rhombohedral SrCoMn3O8 (R-3m) by PBE+U → unit cell dimension a 5.886 Å, c lattice constant 18.12 Å
monoclinic SrNb2C2 (P2/m) by r²SCAN → unit cell dimension a 5.030 Å, cell parameter along the b axis 3.269 Å, c lattice constant 5.803 Å, density 5.614 g/cm^3, average nearest-neighbor distance 2.217 Å, β (conventional cell) 112.8 °
tetragonal TiMoN (I-4m2) by GGA-PBEsol → unit cell dimension a 4.204 Å, c lattice constant 7.950 Å, density 7.462 g/cm^3, average nearest-neighbor distance 2.062 Å, min. Mo–1NN distance 2.056 Å, longest center-to-vertex distance in the Mo coordination polyhedron 2.103 Å
trigonal GeSi3 (P3m1) by GGA-PBEsol → unit cell dimension a 3.863 Å, c lattice constant 6.383 Å, density 3.159 g/cm^3, average nearest-neighbor distance 2.367 Å
tetragonal CdPbS2 (P4/mmm), at 6 GPa by GGA-PBE → unit cell dimension a 3.971 Å, c lattice constant 5.601 Å, density 7.216 g/cm^3, average nearest-neighbor distance 2.800 Å, min. S–1NN distance 2.800 Å, longest center-to-vertex distance in the S coordination polyhedron 2.808 Å
triclinic BaYV2O6 (P-1) by PBE+U → unit cell dimension a 5.561 Å, cell parameter along the b axis 5.614 Å, c lattice constant 7.905 Å
monoclinic Co8Si3Ge (Pm), +0.5% biaxial strain in the (001) plane by GGA-PBE → unit cell dimension a 4.955 Å, cell parameter along the b axis 3.755 Å, c lattice constant 7.058 Å, density 7.945 g/cm^3, average nearest-neighbor distance 2.322 Å, min. Ge–1NN distance 2.341 Å
klockmannite CuSe (P63/mmc), +0.8% biaxial strain in the (0001) plane by GGA-PBEsol → unit cell dimension a 3.992 Å, c lattice constant 17.12 Å, density 6.009 g/cm^3, average nearest-neighbor distance 2.363 Å, min. Cu–1NN distance 2.305 Å, longest center-to-vertex distance in the Cu coordination polyhedron 2.436 Å [expt.: unstrained CuSe (klockmannite (covellite type), P63/mmc): a = 3.939, c = 17.25 Å; unstrained CuSe (klockmannite, P63/mmc): density = 5.99 g/cm³ (natural mineral)]
orthorhombic Mo2Pt3Pd (Pmm2) by GGA-PBEsol → unit cell dimension a 2.740 Å, cell parameter along the b axis 3.924 Å, c lattice constant 8.233 Å, density 16.57 g/cm^3, average nearest-neighbor distance 2.710 Å, min. Pt–1NN distance 2.687 Å
rhombohedral Gd4Ti3O12 (R-3) by PBE+U → unit cell dimension a 5.509 Å, c lattice constant 25.69 Å
Bi2CrFeO6 (R3) by PBE+U → unit cell dimension a 5.609 Å, c lattice constant 13.96 Å
berlinite (AlPO4) (P3121), +0.8% biaxial strain in the (0001) plane by GGA-PBEsol → unit cell dimension a 5.027 Å, c lattice constant 11.01 Å, density 2.522 g/cm^3, average nearest-neighbor distance 1.570 Å, min. Al–1NN distance 1.744 Å, longest center-to-vertex distance in the Al coordination polyhedron 1.749 Å [expt.: unstrained AlPO4 (berlinite, P3121): a = 4.943, c = 10.948 Å, density = 2.57 g/cm³]
GaAlB2N4 (Cm), +1.5% uniaxial strain along [001] by GGA-PBEsol → unit cell dimension a 10.53 Å, cell parameter along the b axis 2.818 Å, c lattice constant 5.090 Å, density 4.344 g/cm^3, average nearest-neighbor distance 1.668 Å, min. B–1NN distance 1.525 Å
tetragonal LiBi (P4/mmm), at 1 GPa by GGA-PBEsol → unit cell dimension a 3.315 Å, c lattice constant 4.100 Å, density 7.960 g/cm^3, average nearest-neighbor distance 3.114 Å, min. Li–1NN distance 3.114 Å, longest center-to-vertex distance in the Li coordination polyhedron 3.315 Å [expt.: LiBi (L1_0, P4/mmm) at ambient pressure: a = 4.75 Å (face-centred tetragonal cell); LiBi (tetragonal, P4/mmm) at ambient pressure: density = 7.43 g/cm³ (X-ray)]
monoclinic Pb8S7Se (P2/m), +1.5% biaxial strain in the (001) plane by r²SCAN → unit cell dimension a 7.461 Å, cell parameter along the b axis 4.307 Å, c lattice constant 13.87 Å, density 7.429 g/cm^3, average nearest-neighbor distance 3.004 Å, min. S–1NN distance 2.993 Å
monoclinic Na6BiSbO8 (P2), -3% biaxial strain in the (100) plane by GGA-PBEsol → unit cell dimension a 5.625 Å, cell parameter along the b axis 6.457 Å, c lattice constant 5.663 Å, density 5.090 g/cm^3, average nearest-neighbor distance 2.124 Å, min. O–1NN distance 1.954 Å